HfB2 in P6/mmm, #191, Y dissolved, rich limits from the elemental reference phases or the onset of spontaneous vacancy formation, neglecting secondary compound phases by PBEsol on r2SCAN geometries (remark: the same calculation in r2SCAN missed its lab check; may not be converged with the cell's size; this route is in doubt) => Hf-rich equilibrium activation enthalpy of diffusion via V_Hf, with its most stable site as the zero of energy 11.90 eV, equilibrium activation energy Q for diffusion via Hf vacancies in the B-rich limit, measured from its lowest-energy site 8.66 eV